Calculated properties

With PBE, we obtain for the ordered TiSi0.5Sn0.5(100) surface (space group Pmn2_1, No. 31) (t_film = 7.6 Å) a theoretical band gap of 0.0 eV.

With vdW-DF, we obtain for Li4GeS4 (space group Cmcm, No. 63) a theoretical band gap of 1.8 eV. In the lab, Li4GeS4 (orthorhombic, Pnma) shows a band gap of 4.13 eV.

With PBE0@PBE, we obtain for the (110) surface of BN (space group F-43m) (9.0 Å film) a theoretical band gap of 4.5 eV. Measurements on bulk BN (zincblende, F-43m) find a band gap of 6.4 eV (300 K).

With PBEsol, we obtain for MoIr (space group P-6m2, No. 187) a theoretical band gap of 0.0 eV. Experimentally, MoIr (Pmma) has a band gap of 0 eV (a metal, no gap).